Simulation summary

| formula | system | method | remark | stable charge with the Fermi level at the VBM of 4H-SiC [e] | stable charge with the Fermi level at the CBM of 4H-SiC [e] |
|---|---|---|---|---|---|
| B substituting for the C atom at a dangling-bond site (three Si back bonds) near the interface between SiO₂ and the polar faces of 4H-SiC | 1.0 Å into the 4H-SiC from its (0001̄) carbon-face interface with SiO₂ (interface 2) | HISS | one site in one model; shallow levels aren't counted | 1 | -1 |